Calculated properties

Calculations on an O atom (bonded to 2 Si at 1.61 to 1.63 Å with an angle of 170°; 1.4 Å into the amorphous SiO2 from the interface) in a stack of β-Ga$_{2}$O$_{3}$($\bar{2}$01) capped with amorphous SiO$_{2}$ with r²SCAN ΔSCF on HSE06 geometries (remark: atoms' shifts narrowly missed their lab check; one small model of the interface; includes this model's interface dipole) yield an O 1s core-level shift relative to the mean binding energy inside the β-Ga$_{2}$O$_{3}$ of 1.47 eV.

Calculations on the Ge + NH$_{2}$ dissociation channel of the isolated Ge(NH$_{2}$) molecule with CCSD(T)//ωB97X-D3(BJ) (remark: not checked against measurements; an atom's spin-orbit lowering may be too small) yield a bond dissociation energy (BDE) at 0 K of 3.61 eV.

With DFT-r2SCAN, we obtain for an In atom (bonded to 6 O at 2.14 to 2.28 Å) in amorphous In-Ga-Zn-O (In:Ga:Zn = 2:1:1) (defect-free, quenched sample 3) (remark: such values missed their lab check, which had only other elements; a learned potential made the glass) a ¹¹⁵In quadrupolar coupling constant C_Q of 173 MHz and a quadrupole asymmetry parameter η of 0.31.

Calculations on a Zn atom (bonded to 4 O at 1.89 to 2.10 Å) in reduced-density amorphous InGaZnO$_{4}$ (ρ = 5.53 g cm⁻³) (defect-free, quenched sample 8) with r²SCAN with semicore states (remark: such values missed their lab check; a learned potential made the glass) yield a C_Q(⁶⁷Zn) of 20.4 MHz.

With PBEsol on r²SCAN geometries, we obtain for Cu on Al's site in RuAl in Pm-3m (rich limits set by the pure elements or spontaneous vacancies, ignoring other compounds) (remark: not checked against measurements) a solution energy of Cu under Ru-rich conditions, relative to bulk Cu of 1.00 eV and a solution energy of Cu under Al-rich conditions, relative to bulk Cu of 2.26 eV.

With PBEsol on HSE06 geometries, we obtain for an interstitial fluorine atom ($\mathrm{F_{i}}$) in bixbyite In$_{2}$O$_{3}$ (charge 0, spin 1/2, about C1 symmetry, nucleus: In with 6 O at 2.12 to 2.27 Å, 2.27 Å from the atom with the most spin) (remark: the isotropic part lacks core polarization) an isotropic hyperfine coupling constant a$_{iso}$ for ¹¹⁵In of -72.8 MHz and an anisotropic ¹¹⁵In hyperfine interaction constant b (A∥ = a + 2b) of -1.78 MHz.

Calculations on the band of the rock of CH3 bonded to Si (the highest in wavenumber of 3 such; 3 modes per cell) at the reacting site after the step N-H* + SiMe3(NMe2) → N-SiMe3* + HNMe2 on Si(100)-(2×1), with one NH2 and one H on each dimer, and every NH2 on the same side of the row (1.2 nm² cell) with r²SCAN+rVV10 (remark: not checked against measurements; this method's intensities are noisy on Si and Ge, and weak ones by twofold or more; the product may have lower forms) yield an IR band intensity per simulation cell (electric field along the surface normal) of 38 km/mol.

With ωB97M-V//r²SCAN+rVV10, we obtain for the reaction O-H* + SiMe3(NEt2) → O-SiMe3* + HNEt2 (SiMe3(NEt2) = (diethylamino)trimethylsilane) on a-HfO$_{2}$ with an OH site density of 6.7 sites/nm² (1.19 nm² cell) (remark: not checked against measurements; one patch of a glass that a learned potential made) a ΔE, separated reactants → adsorbed products of -1.44 eV, an overall reaction energy, separated reactants to separated products of -0.77 eV, a reaction energy from the separated reactants to the separated products, with the surface annealed of -0.86 eV and a ΔE$_{des}$ (gaseous product) of 0.67 eV.

With DFT (LDA), we obtain for polar orthorhombic (Pca21) Hf$_{0.5}$Zr$_{0.5}$O$_{2}$ with N on 6.25% of the anion sites and compensating vacancies on 3.12% of the O sites (stress-free, one quasi-random Hf16Zr16O58N4 cell) (remark: the polar phase is strongly distorted) an average clamped static dielectric constant of 37.4, a static dielectric constant for E ∥ a (long axis), clamped cell of 21.9, a κ along b (static, fixed strain) of 30.1 and a static k value along the polar c axis at fixed strain of 60.3.

Calculations on the reaction Al(CH3CH(CH2)CH3)2* → Al(CH3CH(CH2)CH3)* + CH3CH(CH2)CH3* on Al-terminated γ-TiAl(110) with RPBE//rev-vdW-DF2 (remark: this method puts whole depositions too far uphill) yield a ΔE$_{rxn}$ (species adsorbed separately) of -0.38 eV.

With r²SCAN+rVV10, we obtain for a free-standing (111) film of 5 cation layers cut from monoclinic (P21/c) ZrO2 (with 4 H2O taken up on each face per 49 Å² cell) (remark: not checked against measurements) a ⟨M–O⟩ bond length of 3-coordinated surface O atoms of 2.12 Å, an average q$_{Bader}$ of surface O bound to 3 cations of -1.31 e, a ⟨M–O⟩ bond length of 4-coordinated surface O atoms of 2.19 Å, an average q$_{Bader}$ of surface O bound to 4 cations of -1.35 e, an average bond length d$_{avg}$ between surface OH and its 1 coordinating cation of 2.13 Å and an average net charge from Bader analysis of surface OH coordinated to 1 metal center of -0.70 e.

Calculations on a silicon vacancy ($\mathrm{V_{Si}}$) in low quartz (SiO$_{2}$) (charge -4, atom: Si with 5 O at 1.66 to 1.85 Å and 1 Si at 2.50 Å, 1.8 Å from the defect) with r²SCAN ΔSCF (remark: such values missed their lab check; the frozen core may make Si's shifts 10 to 20% too large) yield a final-state contribution to the Si 2p core-level shift relative to the perfect crystal of -0.30 eV.